Computed values

Pd6Sn2Te (space group P-62m)
functional: r2SCAN
remark: metallic, and in good metals electrons carry most of the heat
bulk over shear modulus: 3.77
longitudinal sound speed: 4.13 km/s
transverse sound speed: 1.83 km/s
mean sound speed: 2.06 km/s
Debye temperature: 237 K
minimum lattice thermal conductivity: 0.65 W/(m K)

UTa$_{3}$O$_{10}$ (space group Fddd, orthorhombic)
functional: HSE06
sizes of the largest moments within atomic spheres (U): 0.77 μB

TiNi2Zn (space group P4/mmm)
functional: r2SCAN
mean Bader charge (Ti): 1.42 e
mean Bader charge (Ni): -0.76 e
mean Bader charge (Zn): 0.09 e

Cr$_{3}$RhN (space group Pm-3m, cubic)
functional: r2SCAN
volume: 12.1 Å³ per atom